crystal  case  method  remark  net areal density of Mo atoms added per cycle at 300 °C [atoms/nm²]
AB-type thermal ALD of Mo on the Mo(321) substrate (A = Mo(N(CH3)2)4, B = Si2H6)  doses: 10 Pa for 2 s then 100 Pa for 10 s, with 5 s purges  a mean-field microkinetic model on optB88-vdW//rev-vdW-DF2 (worse than guessing on published processes)  this model missed its lab check; every site acts as a step edge in the model; the model has no sink for the precursor's carbon, so any that stays limits growth; saturation is unsure, as dense layers rebuild the surface; no growth of Mo, with solid Si favoured; that may be false, as this functional puts deposition too far uphill; not yet steady  0.00